{"formula": "Sc2BiAlO6", "sg": "R3", "xc": "SevenNet-0 (machine-learned potential)", "cell volume per atom [Å³/atom]": 12}
{"formula": "GeZrSi2O8", "sg": "I-4m2", "xc": "WC", "hole effective mass (harmonic mean over directions) [m₀]": 1.940}